Simulation summary

Calculations on Ni5Si2 in #66 with r2SCAN yield an incompressibility of 220 GPa.